Calculated properties

DFT-r2SCAN gives a neutral missing Sr atom in SrCeO3 [P3m1] (45-atom host supercell) a cell spin magnetic moment of 2 Bohr magnetons and a highest spin magnetic moment among all atomic sites of 0.526 Bohr magnetons. DFT-PBE predicts that neutral Al on the P site in cubic AlP (54-atom host supercell) has a cell spin magnetic moment of 2 Bohr magnetons and a highest spin magnetic moment among all atomic sites of 0.265 Bohr magnetons.